Simulation summary

* GaAs, Ga-S pair (Ga_As–S_As), defect charge 0, Cs point symmetry: PBEsol at r2SCAN's lattice average S–Ga bond length (4 bonds of the defect S, 64-site supercell, single k-point) 2.474 Å